Crystal & Symmetry & Case & Functional & Remark & Result \\
\hline
Ti₂MoNi & P4/mmm, No. 123 & - & MACE-MPA-0 (machine-learned potential) & - & bulk elastic modulus 138 GPa \\
Sb2O3 & Pccn & -2.25% uniaxial strain along [001], other dimensions held & PET-MAD-S 1.6 (machine-learned potential) & - & elastic strain energy 2.839 meV per atom; axial stress under uniaxial loading (tensile positive) -2.410 GPa \\
CoPt2 & Immm & spins up-down-up-down & PBEsol+SOC & - & total magnetic moment per atom 0.00 Bohr magnetons per atom \\
Lu₂RhCuGe₄ & Amm2, No. 38 & -1% uniaxial strain along [010] & r²SCAN & - & average volume per atom 18.1 Å³/atom \\
B₃AlSb₃As & Pmm2, No. 25 & - & r²SCAN & - & arithmetic mean of the Voigt and Reuss shear moduli 69.57 GPa; modulus of elasticity (Hill average) 167.1 GPa; Poisson's ratio from the Hill-averaged bulk and shear moduli 0.201; Vickers hardness predicted by an empirical model 10.51 GPa; speed of sound (longitudinal, polycrystalline) 5.906 km/s; transverse sound velocity v_t of the polycrystalline aggregate 3.614 km/s \\
La₄PtZn₂Pd & Pmm2, No. 25 & - & AM05 & - & electronic DOS in a window of about ±0.2 eV centered on the Fermi energy 1.023 states/eV per atom \\
Na₂La₂SbCl₅ & I4/mmm, No. 139 & at 1 GPa & PBE0-1/3 & - & calculated E_g 1.37 eV \\
Hf₃SSe₅ & P31m, No. 157 & - & r²SCAN+D3(BJ) & - & volumetric mass density 7.194 g/cm^3; mean NN distance 2.604 Å; cell parameter a 6.448 Å; cell parameter along the c axis 6.170 Å; avg. NN distance at the Hf site (6 neighbors) 2.641 Å \\
RhCuF₆ & Cm, No. 8 & - & r²SCAN+rVV10 & - & highest spin magnetic moment among all atomic sites 1.106 μ_B; electronic DOS in a window of about ±0.4 eV centered on the Fermi energy 0.365 states/eV per atom; spin polarization ratio near the Fermi energy -63.41 % \\
TaCoNiAl & F-43m & - & HSE12s & doubtful: a missing or small moment may come from starting with too little spin, or none & average volume per atom 12.7 Å³/atom \\
CaMg₂MnSe₄ & Fmmm, No. 69 & - & HSE & - & calculated E_g 2.21 eV \\
C₆H₆IN & P2₁/m, No. 11 & - & PET-MAD-S 1.6+D3(BJ) (machine-learned potential) & - & E_f -0.03 eV atom⁻¹ \\
Ni2FeTaO6 & R3 & - & r²SCAN & - & calculated E_g 1.49 eV \\
Y₂BiO₂ & I4/mmm, No. 139 & +3.6% uniaxial strain along [100] & DFT-LDA & doubtful & elastic strain energy 6.488 meV per atom \\
KMgBiCl₆ & P312, No. 149 & at 3 GPa & HSE & - & average volume per atom 26.8 Å³/atom \\
HfCoGe & Pnma, No. 62 & -1.2% biaxial strain in the (001) plane & r²SCAN & doubtful: the average over energy may be far from the value at the Fermi level itself, and can even change the other way & electronic DOS in a window of about ±0.4 eV centered on the Fermi energy 0.655 states/eV per atom \\